{"formula": "NaCl (110)/Bi (0001) interface", "xc": "r2SCAN+rVV10 with HSE06 band edges", "φBn [eV]": 3.18}
{"formula": "Ge in place of Si at the interface of SiO2 on Si(001), model with a dimer", "case": "1.69×10¹⁴ per cm²", "xc": "DFT-HSE06", "remark": "energies inside the oxide are probably several eV too high; an idealized interface; this method failed its lab check", "E(Si site, interior of Si) − E(main interface site) [eV]": 0.06, "solute energy relative to the main interface site (Si site, second atomic layer on the Si side) [eV]": 0.00, "dopant energy on the Si sublattice deep inside SiO2, relative to the primary interface site [eV]": 3.76}
{"formula": "interfacial H interstitial, NiGe(212) on Ge(001)", "case": "1.55×10¹⁴ atoms/cm²", "xc": "DFT-HSE06", "remark": "the contact is strongly strained; an idealized interface; the same calculation in r2SCAN failed its lab check", "energy of an interstitial in bulk Ge relative to the main interface site [eV]": 1.59, "E(interstitial at interface) − E(main interface site) [eV]": 0.00, "energy of an interstitial in bulk NiGe relative to the main interface site [eV]": 0.58}
{"formula": "BaSnO3/LaScO3 interface grown on Sr0.5Pb0.5HfO3(001)", "xc": "a dielectric-dependent hybrid with spin–orbit coupling", "VBM of BaSnO3 relative to LaScO3 [eV]": -0.452, "calculated Eg(BaSnO3) [eV]": 3.194, "calculated Eg(LaScO3) [eV]": 6.111}
{"formula": "tetragonal ZrO2 (001)/tetragonal Cu2ZnSiTe4 (001) heterointerface", "xc": "r2SCAN+rVV10 with HSE06 band edges", "VBM of ZrO2 relative to Cu2ZnSiTe4 [eV]": -4.16, "CBM of ZrO2 relative to Cu2ZnSiTe4 [eV]": 0.66}
{"formula": "PtTe2 on HfSeS", "xc": "r2SCAN+rVV10 with HSE06 band edges", "remark": "unreliable, as it has next to no gap", "CBM of PtTe2 relative to HfSeS [eV]": 0.643}
{"formula": "tetragonal ZrO2 (100) covered by tetragonal IrO2 (100)", "xc": "r2SCAN+rVV10", "shortest interatomic distance across the interface [Å]": 1.93, "dipole-induced potential shift at the interface [eV]": 2.03}
{"formula": "Pd2Si/6H-SiC (000-1) Schottky junction", "xc": "r2SCAN with HSE06 band edges", "remark": "this method failed its lab check", "φBn [eV]": 0.79, "φBp [eV]": 2.12}